compound & space group & system & functional & remark & result \\
\hline
antiperovskite GaCr3N & Pm-3m, cubic & - & DFT-PBE & - & electronic DOS in a window of about ±0.2 eV centered on the Fermi energy 1.031 states/eV per atom \\
fcc indium & - & - & DFT-PBEsol & - & electronic DOS in a window of about ±0.2 eV centered on the Fermi energy 0.450 states/eV per atom; average vF 14.69 10⁵ m/s; elastic stiffness constant C11 44.30 GPa; elastic stiffness constant C12 45.68 GPa; elastic stiffness constant C44 9.99 GPa \\
hexagonal gallium(II) selenide & P6_3/mmc, hexagonal & - & DFT-PBE & - & electronic DOS in a window of about ±0.2 eV centered on the Fermi energy 0.302 states/eV per atom \\
tetragonal Zn4PbSe5 & I4/mmm, tetragonal & external pressure of 1.5 GPa & DFT-PBE & doubtful & electronic DOS in a window of about ±0.2 eV centered on the Fermi energy 0.168 states/eV per atom \\
monoclinic MoZrTi2C4 & C2/m, monoclinic & biaxially strained by -1.5% in the (001) plane & DFT-PBE & - & electronic DOS in a window of about ±0.2 eV centered on the Fermi energy 0.342 states/eV per atom; strain energy 9.435 meV atom⁻¹; average in-plane stress (tensile positive) -9.192 GPa \\
orthorhombic WNbO4 & Cmmm, orthorhombic & - & DFT-PBE & - & electronic DOS in a window of about ±0.2 eV centered on the Fermi energy 0.500 states/eV per atom \\
hexagonal AgBSi & P6_3/mmc, hexagonal & external pressure of 5 GPa & DFT-PBE & - & electronic DOS in a window of about ±0.2 eV centered on the Fermi energy 0.146 states/eV per atom \\
rutile niobium dioxide & - & - & AM05 & - & electronic DOS in a window of about ±0.2 eV centered on the Fermi energy 0.497 states/eV per atom \\
rhombohedral ZnAg2Li4Si & R3m, rhombohedral & - & revTPSS & - & electronic DOS in a window of about ±0.2 eV centered on the Fermi energy 0.255 states/eV per atom \\
hexagonal AlTi4GeC2 & P-6m2, hexagonal & biaxially strained by -1.2% in the (0001) plane & DFT-PBEsol & - & electronic DOS in a window of about ±0.2 eV centered on the Fermi energy 0.407 states/eV per atom \\
orthorhombic Pt3IrMo4 & Pmm2, orthorhombic & biaxially strained by -0.75% in the (001) plane & DFT (LDA) & - & electronic DOS in a window of about ±0.2 eV centered on the Fermi energy 0.584 states/eV per atom; average in-plane stress (tensile positive) -5.180 GPa \\
tetragonal TiFeLa2O6 & P4/mmm, tetragonal & with the lattice vectors of La2FeAlO6 & DFT-PBE & doubtful & electronic DOS in a window of about ±0.2 eV centered on the Fermi energy 0.371 states/eV per atom; DOS spin polarization near EF -26.49 %; maximum site-projected spin moment 2.205 μ_B \\
tetragonal Ni3Fe2 & I4/mmm, tetragonal & - & DFT-PBE & - & electronic DOS in a window of about ±0.2 eV centered on the Fermi energy 1.010 states/eV per atom; DOS spin polarization near EF -69.53 %; maximum site-projected spin moment 2.820 μ_B \\
Cr2NbN3 & Immm & - & LAK & - & electronic DOS in a window of about ±0.2 eV centered on the Fermi energy 0.238 states/eV per atom; DOS spin polarization near EF -11.40 %; maximum site-projected spin moment 2.618 μ_B \\
Pd6GeSi2 & P-6 & +3% biaxial strain in the (0001) plane & DFT-PBEsol & doubtful: the k-mesh, or the interpolation on it, may be too coarse & electronic DOS in a window of about ±0.2 eV centered on the Fermi energy 0.218 states/eV per atom \\
trigonal HfTaS3Te & P3m1, trigonal & external pressure of 0.5 GPa & r2SCAN+D3(BJ) & - & electronic DOS in a window of about ±0.2 eV centered on the Fermi energy 0.491 states/eV per atom \\